Computed values

With r2SCAN with spin–orbit coupling, we obtain for MgGe2Se3 (Immm, orthorhombic) (remark: The undoped crystal's own electrons and holes change the coefficient by 10 μV/K or more up to 10¹⁹ per cm³ at 900 K, and the second set's often at heavier doping and lower temperature too. Those values hang on the gap, and on giving electrons and holes the same relaxation time. r2SCAN usually makes a gap too narrow. HSE06 gives these bands a gap of 0.88 eV) a Seebeck coefficient along a at zero doping and T = 600 K of 189 μV K⁻¹, a Seebeck coefficient along a at zero doping and T = 900 K of 165 μV K⁻¹, an intrinsic S_bb(600 K) of -144 μV K⁻¹, an intrinsic S_bb(900 K) of -121 μV K⁻¹, a Seebeck coefficient along c at zero doping and T = 600 K of 332 μV K⁻¹ and a Seebeck coefficient along c at zero doping and T = 900 K of 166 μV K⁻¹. With HSE06 with spin–orbit coupling, we obtain for L11 AgSbTe2 a Seebeck coefficient along a at zero doping and T = 300 K of 31 μV K⁻¹, a Seebeck coefficient along a at zero doping and T = 600 K of 37 μV K⁻¹, a Seebeck coefficient along a at zero doping and T = 900 K of 29 μV K⁻¹, a Seebeck coefficient along c at zero doping and T = 300 K of 13 μV K⁻¹, a Seebeck coefficient along c at zero doping and T = 600 K of 9 μV K⁻¹ and a Seebeck coefficient along c at zero doping and T = 900 K of -2 μV K⁻¹. Calculations on HgP2 (R3m, rhombohedral) with HSE06 with spin–orbit coupling yield a Seebeck coefficient α at 600 K without doping of -356 μV K⁻¹ and a Seebeck coefficient α at 900 K without doping of -216 μV K⁻¹. With r2SCAN with spin–orbit coupling, we obtain for Mo3Te2Se2S2 (P3m1) (remark: The undoped crystal's own electrons and holes change the coefficient by 10 μV/K or more up to 10²⁰ per cm³ at 300 K, up to 10²¹ at 600 K and up to 10²¹ at 900 K, and the second set's often at heavier doping and lower temperature too. Those values hang on the overlap, and on giving electrons and holes the same relaxation time. r2SCAN can close a real gap. HSE06 gives these bands no gap) a Seebeck coefficient along a at zero doping and T = 300 K of 23 μV K⁻¹, a Seebeck coefficient along a at zero doping and T = 600 K of 10 μV K⁻¹ and a Seebeck coefficient along a at zero doping and T = 900 K of -1 μV K⁻¹. With HSE06 with spin–orbit coupling, we obtain for Al5Sb3Te3 (Pmm2, orthorhombic) a Seebeck coefficient along a at zero doping and T = 900 K of -61 μV K⁻¹, an intrinsic S_bb(900 K) of -1032 μV K⁻¹ and a Seebeck coefficient along c at zero doping and T = 900 K of -657 μV K⁻¹. With HSE06 with spin–orbit coupling, we obtain for MgCdSi2As4 (I-4) a Seebeck coefficient α at 900 K without doping of -349 μV K⁻¹. With r2SCAN with spin–orbit coupling, we obtain for BaRu2Ge2 (Fddd, orthorhombic) (remark: The undoped crystal's own electrons and holes change the coefficient by 10 μV/K or more up to 10²¹ per cm³ at 300 K, up to 10²¹ at 600 K and up to 10²¹ at 900 K, and the second set's often at heavier doping and lower temperature too. Those values hang on the overlap, and on giving electrons and holes the same relaxation time. HSE06 gives these bands no gap) a Seebeck coefficient α at room temperature without doping of 36 μV K⁻¹, a Seebeck coefficient α at 600 K without doping of 30 μV K⁻¹ and a Seebeck coefficient α at 900 K without doping of 17 μV K⁻¹. Calculations on ordered Mg0.5Hg0.5SnP2 (I-4, tetragonal) with r2SCAN with spin–orbit coupling (remark: The undoped crystal's own electrons and holes change the coefficient by 10 μV/K or more up to 10¹⁸ per cm³ at 900 K, and the second set's often at heavier doping and lower temperature too. Those values hang on the gap, and on giving electrons and holes the same relaxation time. r2SCAN usually makes a gap too narrow. HSE06 gives these bands a gap of 1.33 eV) yield a Seebeck coefficient α at 600 K without doping of -540 μV K⁻¹ and a Seebeck coefficient α at 900 K without doping of -333 μV K⁻¹. With HSE06 with spin–orbit coupling, we obtain for BaTiSe3 (P6_3/mmc, hexagonal) a Seebeck coefficient along a at zero doping and T = 300 K of 93 μV K⁻¹, a Seebeck coefficient along a at zero doping and T = 600 K of 122 μV K⁻¹, a Seebeck coefficient along a at zero doping and T = 900 K of 143 μV K⁻¹, a Seebeck coefficient along c at zero doping and T = 300 K of -202 μV K⁻¹, a Seebeck coefficient along c at zero doping and T = 600 K of -168 μV K⁻¹ and a Seebeck coefficient along c at zero doping and T = 900 K of -128 μV K⁻¹. Calculations on IrGeP (Pmn2_1, orthorhombic) with r2SCAN with spin–orbit coupling (remark: The undoped crystal's own electrons and holes change the coefficient by 10 μV/K or more up to 10¹⁸ per cm³ at 300 K, up to 10¹⁹ at 600 K and up to 10²⁰ at 900 K, and the second set's often at heavier doping and lower temperature too. Those values hang on the gap, and on giving electrons and holes the same relaxation time. r2SCAN usually makes a gap too narrow. HSE06 gives these bands a gap of 0.45 eV) yield a Seebeck coefficient along c at zero doping and T = 300 K of 330 μV K⁻¹, a Seebeck coefficient along c at zero doping and T = 600 K of 302 μV K⁻¹ and a Seebeck coefficient along c at zero doping and T = 900 K of 290 μV K⁻¹. With r2SCAN with spin–orbit coupling, we obtain for anti-K2NiF4-type Ca4Bi2O (remark: The undoped crystal's own electrons and holes change the coefficient by 10 μV/K or more up to 10¹⁸ per cm³ at 900 K, and the second set's often at heavier doping and lower temperature too. Those values hang on the gap, and on giving electrons and holes the same relaxation time. r2SCAN usually makes a gap too narrow. HSE06 gives these bands a gap of 0.87 eV) a Seebeck coefficient along a at zero doping and T = 300 K of -169 μV K⁻¹, a Seebeck coefficient along a at zero doping and T = 600 K of -71 μV K⁻¹, a Seebeck coefficient along a at zero doping and T = 900 K of -42 μV K⁻¹, a Seebeck coefficient along c at zero doping and T = 300 K of 584 μV K⁻¹, a Seebeck coefficient along c at zero doping and T = 600 K of 358 μV K⁻¹ and a Seebeck coefficient along c at zero doping and T = 900 K of 268 μV K⁻¹. With HSE06 with spin–orbit coupling, we obtain for BaYCuSe3 (Cmcm, orthorhombic) a Seebeck coefficient along a at zero doping and T = 900 K of -390 μV K⁻¹, an intrinsic S_bb(900 K) of -309 μV K⁻¹ and a Seebeck coefficient along c at zero doping and T = 900 K of 74 μV K⁻¹.